Within DFT-HSE06, an As dangling bond (backed by one As, one Ga and one In) with added NH2 near the interface of Al2O3 on As-terminated In0.5Ga0.5As(001) (1.3 Å into the In0.5Ga0.5As from interface 2, the lower As-terminated (001) face of In0.5Ga0.5As against Al2O3) (remark: one site in one model; one charge is only metastable; a lower structure may be missing; the passivant also bonds to other atoms; the defect moves or rebonds away from this site; its depth differs with its charge; this method missed its lab check) is found to have a transition level above valence band of In0.5Ga0.5As (0/-1) of 0.79 eV, a transition level above valence band of In0.5Ga0.5As (0/-2) of 0.71 eV and a transition level above valence band of In0.5Ga0.5As (-1/-2) of 0.64 eV.